[WC] IrAl6Si2 (space group P31m), Ru substituting for Ir, 1 in 6 (remark: doubtful): density of states within about 0.4 eV of the Fermi energy = 0.267 states/eV per atom